Computed values

Crystal	Case	Method	Remark	Onset of the O K-edge absorption (where the cross-section reaches 0.25 Mb) [eV]	Centroid of the O K-edge absorption (over 528 to 548 eV) [eV]	Peak energy of the O K-edge absorption (1st of 2 peaks) [eV]	Peak energy of the O K-edge absorption (2nd of 2 peaks) [eV]
amorphous form of InGaZnO4	O atom (of a hydroxyl; neighbours Zn at 2.04 Å (which has 5 O), Ga at 2.17 Å (6 O), In at 2.32 Å (6 O); H at 0.986 Å; 0.99 Å from the defect) at interstitial H (charge +1; as a hydroxyl; nearest metals Zn at 2.2 Å, In at 2.6 Å, Ga at 2.7 Å, In at 2.8 Å and Ga at 2.9 Å), spectral broadening 1 eV, measured ZnO peak used as the energy calibration standard	r2SCAN with a full core hole	such values missed their lab check; a learned potential made the glass	533.64	539.13	536.9	539.8